Computed values

Calculations on an isolated sheet of tetragonal SnBaF4 (P4/nmm) (layer number N = 1) with r2SCAN+rVV10 yield an ionization potential (IP) of 5.94 eV.

Calculations on an isolated sheet of orthorhombic BiLiCl2Br2 (Cmmm) (2 monolayers) with PBEsol+D3(BJ) yield an ionization potential (IP) of 6.77 eV.

Calculations on a (10-10) slab of wurtzite GaN (8.3 Å thick film) with DFT (PBEsol) yield an ionization potential (IP) of 5.74 eV. Experimentally, GaN (P63mc) has an ionisation energy of 7.5 eV (p-type; sum of electron affinity and band gap).

With DFT (PBEsol), we obtain for a (110) slab of chalcopyrite ZnGeP2 (I-42d) (5.8 Å thick film) an ionization potential (IP) of 5.43 eV.

With DFT (LDA), we obtain for an isolated sheet of rhombohedral InSbTe3 (R3m) (layer number N = 1) (remark: doubtful) an ionization potential (IP) of 5.26 eV.

With DFT (PBEsol), we obtain for the (0001) surface of Y2O3 (R-3c) (10.1 Å film) an ionization potential (IP) of 3.60 eV.

With DFT (PBEsol), we obtain for the (100) surface of Y2Sc3N5 (C2/m) (19.0 Å film) an ionization potential (IP) of 3.09 eV.

With hybrid DFT (HSE06), we obtain for a (100) slab of anti-K2NiF4-type Ca4As2O (11.2 Å thick film) an ionization potential (IP) of 3.06 eV.

Calculations on an isolated sheet of monoclinic ordered Hf0.5Zr0.5S2 (C2/m) (layer number N = 1) with PBE+D3(BJ) yield an ionization potential (IP) of 6.36 eV.

Calculations on an isolated sheet of rhombohedral BiSbSe2Te (R3m) (layer number N = 1) with DFT (LDA) yield an ionization potential (IP) of 5.66 eV.

With PBE+D3(BJ), we obtain for an isolated sheet of trigonal H2P2ZrO6 (P-3m1) (layer number N = 1) an ionization potential (IP) of 6.53 eV.

Calculations on an isolated sheet of BiSb3O4Br4 with DFT (PBEsol) (remark: doubtful) yield an ionization potential (IP) of 6.53 eV.

With r2SCAN+rVV10, we obtain for an isolated sheet of rhombohedral WSeTe (R3m) (2 monolayers) (remark: doubtful) an ionization potential (IP) of 5.49 eV.

With r2SCAN+rVV10, we obtain for a sheet of 3R-MoSSe (R3m) (2 layers) (remark: doubtful) an ionization potential (IP) of 5.96 eV.

Calculations on a (10-10) slab of wurtzite BN (8.8 Å thick film) with HSEsol yield an ionization potential (IP) of 7.20 eV.

With HSE06@PBE, we obtain for a (11-20) slab of hexagonal CaHCl (P63/mmc) (7.7 Å thick film) an ionization potential (IP) of 5.82 eV.

With r2SCAN+D3(BJ), we obtain for an isolated sheet of 3R-GaSe (4 monolayers) (remark: doubtful) an ionization potential (IP) of 5.50 eV. Experimentally, GaSe (phase not stated) has an ionisation energy of 5.4 eV.

With DFT (PBEsol), we obtain for a (11-20) slab of trigonal Pb3S2Se (P-3m1) (8.4 Å thick film) an ionization potential (IP) of 4.64 eV.

Calculations on a sheet of Bi3SbSeTe5 (Pm) (1 layer) with HSE06@PBE (remark: doubtful) yield an ionization potential (IP) of 5.50 eV.

With HSE06+D3(BJ), we obtain for a sheet of BiSb3O2S4 (remark: doubtful) an ionization potential (IP) of 5.98 eV.

With HSE06@PBE, we obtain for a sheet of Bi2SSeTe (R3m) (1 layer) (remark: doubtful) an ionization potential (IP) of 6.22 eV.

Calculations on a (001) slab of tetragonal ordered Sn0.5Ge0.5O2 (P-421m) (12.2 Å thick film) with RPBE+D3 yield an ionization potential (IP) of 5.71 eV.

With DFT (PBEsol), we obtain for the (001) surface of beta-TaNO (P21/c) (10.2 Å film) an ionization potential (IP) of 6.96 eV.

With DFT (r2SCAN), we obtain for a (110) slab of tetragonal GaAgS2 (8.2 Å thick film) an ionization potential (IP) of 6.20 eV.

With HSE06@PBE, we obtain for a sheet of MoSTe (remark: doubtful) an ionization potential (IP) of 6.04 eV.

With DFT (r2SCAN), we obtain for an isolated sheet of monoclinic Sb2SeSTe (P2/m) (3 monolayers) an ionization potential (IP) of 5.38 eV.

With DFT (PBE), we obtain for a (11-20) slab of trigonal Sn2CGe (P3m1) (7.9 Å thick film) an ionization potential (IP) of 4.45 eV.

Calculations on a (110) slab of tetragonal ordered Cd0.5Zn0.5Te (I-42d) (4.5 Å thick film) with DFT (PBEsol) yield an ionization potential (IP) of 5.40 eV.

Calculations on a (11-20) slab of rhombohedral MgPbSeTe (R3m) (8.5 Å thick film) with DFT (LDA) yield an ionization potential (IP) of 5.32 eV.

With hybrid DFT (HSE06), we obtain for a (110) slab of tetragonal ordered In0.5Al0.5N (I-42d) (8.3 Å thick film) an ionization potential (IP) of 5.97 eV.

Calculations on an isolated sheet of 3R-MoSe2 (R3m) (4 monolayers) with PBE+D3(BJ) (remark: doubtful) yield an ionization potential (IP) of 4.77 eV.

Calculations on a (010) slab of monoclinic GaAlIn4As6 (Cm) (18.9 Å thick film) with DFT (r2SCAN) yield an ionization potential (IP) of 5.07 eV.